Computed values

LDA gives CoNi4 (space group I4/m) a calculated band gap of 0.00 eV.

rVV10 gives monoclinic VPt₃S₈ (space group C2/m) a density of states within about 0.4 eV of the Fermi level of 0.353 states/eV per atom, a spin polarisation near the Fermi level of 64.19 % and a largest spin moment on one atom of 1.182 μB.

r2SCAN+rVV10 predicts that Pd2NiGe4 (space group R-3m) has a density of states within about 0.2 eV of the Fermi level of 0.366 states/eV per atom.

GW (G₀W₀@HSE06) predicts that orthorhombic C₄H₁₁NO₂Se (space group Pmn2₁) (using the C₄H₁₁NO₂S cell parameters) has a calculated smallest direct gap of 7.632 eV.

HISS gives rhombohedral ordered ErTe₀.₅S₀.₅ (space group R3̄m) a calculated band gap of 0.00 eV.

r²SCAN predicts that rhombohedral TiTa₂SiC₄ (space group R3m) has a density of 9.789 g/cm³, a mean distance to the nearest neighbour of 2.135 Å, a lattice constant a of 3.074 Å, a lattice constant c of 30.22 Å and a mean distance from the Ti site to its 6 nearest neighbours of 2.191 Å.

r²SCAN gives BeSe (space group P63/mmc) (at 2 GPa) an electron effective mass of 0.38 m_e.

AM05 predicts that Rb2SrCaAsP (space group Pm) (-1.5% uniaxial strain along [100]) has a calculated band gap of 1.13 eV.

MS0 predicts that Sr2HfNiO6 (space group P4/mmm) (-2.25% biaxial strain in the (110) plane) (remark: doubtful: the average over energy may be far from the value at the Fermi level itself, and can even change the other way) has a density of states within about 0.2 eV of the Fermi level of 0.312 states/eV per atom.

BEEF-vdW gives Mn3Co4Ge (space group P4/mmm) (remark: doubtful: it includes the strain energy of another functional's geometry) an energy relative to the I4/mmm order of 30.34 meV/atom.

LAK gives tetragonal Sn₂GeSiP₄ (space group I4̄) a calculated band gap of 0.00 eV.

r²SCAN predicts that rhombohedral In₃Al₂P₃As₂ (space group R3m) (at a pressure of 4 GPa) has a volume of 23.4 Å³/atom.

HSE06 gives NaLuTe2 (space group P63/mmc) an elastic constant C33 of 57.16 GPa, an elastic constant C44 of 6.28 GPa, a Poisson's ratio (Hill average) of 0.311, a longitudinal speed of sound in a polycrystal of 2.915 km/s, a transverse speed of sound in a polycrystal of 1.526 km/s and an elastic Debye temperature of 161.1 K.

revTPSS predicts that tetragonal Ba₂Sr₂Sb₂O (space group I4/mmm) has a calculated band gap of 0.58 eV.

MACE-MPA-0 (machine-learned potential) predicts that Al2SiSe (space group R-3m) has a lowest optical phonon at the zone centre (negative if imaginary) of 61.46 cm⁻¹.

r²SCAN predicts that hexagonal Cu₂GaFeO₄ (space group P6̄m2) has a largest spin moment on one atom of 4.031 μB.